Simulation summary

Task: estimate the HSE result for NaNbF6 [Fm-3m, no. 225].
Answer: formation energy -3.29 eV/atom

Q: What does SCAN give for CsLiHgTe2 [Cmme, no. 67] (remark: doubtful: it includes the strain energy of another functional's geometry)?
A: The formation energy is -0.88 eV/atom.

Q: What does PET-OMat-S (machine-learned potential) give for Ru4Al3Ge [P4/mmm, no. 123]?
A: The formation energy is -0.54 eV/atom.

Task: estimate the PET-OMat-S (machine-learned potential) result for La4Zn4AsP3 [Imm2, no. 44].
Answer: formation energy -0.88 eV/atom